Simulation summary

Ag₂MgO₄Si (I-4, #82) (at 4 GPa) was studied in DFT-r2SCAN (remark: doubtful), where its directional harmonic mean hole mass ⟨1/mh*⟩⁻¹ equals 2.423 m_e.

Within DFT-r2SCAN, C₂OPZr₄ (R-3m, #166) is found to have an electronic density of states near the Fermi level (within about 0.2 eV) of 0.318 states/eV per atom.

Within Stillinger-Weber (force field), ordered ZnS₀.₂₅Se₀.₇₅ (Amm2, #38) (-1.5% uniaxial strain along [010], other dimensions held) is found to have an elastic strain energy of 1.930 meV per atom and a uniaxial stress (+ tensile, − compressive) of -1.917 GPa.

Within DFT-r2SCAN, GaI₅Na₄ (C2/m, #12) is found to have a V/N of 34.2 Å^3/atom.

Within SCAN+rVV10, ZrTaSTe3 (P3m1) (+3% biaxial strain in the (0001) plane) is found to have an electronic density of states near the Fermi level (within about 0.2 eV) of 0.628 states/eV per atom, an elastic strain energy of 12.84 meV per atom and a ⟨σ∥⟩ (tension positive) of 2.697 GPa.

Within DFT-PBEsol, Co₃Hf₈Ni (P4/mmm, #123) (+2.25% biaxial strain in the (001) plane, other dimensions held) is found to have an electronic density of states near the Fermi level (within about 0.4 eV) of 1.065 states/eV per atom, a spin polarization near EF of -9.69 %, a maximum spin magnetic moment on a single atom of 0.634 μB, an elastic strain energy of 17.27 meV per atom and a ⟨σ∥⟩ (tension positive) of 7.009 GPa.

TiN (titanium nitride) (P6₃/mmc, #194) was studied in DFT-PBEsol, where its electronic density of states near the Fermi level (within about 0.4 eV) equals 0.488 states/eV per atom and its total energy with respect to the WC structure type equals -102.9 meV per atom.

As₂S₂Se (R-3m, #166) was studied in rev-vdW-DF2, where its formation enthalpy equals -0.15 eV per atom.

Within optB88-vdW, IrO₄Ru (Cmmm, #65) is found to have an electronic density of states near the Fermi level (within about 0.2 eV) of 0.476 states/eV per atom.

BaSiZn₂ (P6₃/mmc, #194) was studied in DFT-PBEsol, where its electronic density of states near the Fermi level (within about 0.2 eV) equals 0.542 states/eV per atom.

Within PET-OMAD-S (machine-learned potential), AgAuS₄SiZn (I-4, #82) (+1% biaxial strain in the (001) plane) is found to have a V/N of 20.2 Å^3/atom.

AuCu3-type Al₃Pu was studied in DFT-PBEsol (remark: not the ground state), where its magnetic moment equals 1.35 μB/atom.

Within HISS, cubic perovskite potassium manganese chloride (-3% biaxial strain in the (111) plane, other dimensions held) is found to have a calculated band-gap energy of 6.50 eV.

Within rVV10, ordered Zr₀.₅Ti₀.₅SeHBr (R3m, #160) (-2.25% biaxial strain in the (0001) plane) is found to have a calculated band-gap energy of 1.22 eV.

Within PBEsol+D3(BJ), K₃AlF₆ (potassium hexafluoroaluminate) (R-3, #148) (remark: without LO-TO splitting) is found to have a highest optical phonon frequency at Γ of 588 cm^-1.

Within DFT-r2SCAN, MgPbSe₄Sn₂ (P2/m, #10) (+5.4% shear strain between [100] and [010]) is found to have an average nearest-neighbor distance of 2.879 angstrom, a minimum distance from Mg to its nearest neighbors of 2.800 angstrom and a largest Mg–ligand distance in the first coordination shell of 2.943 angstrom.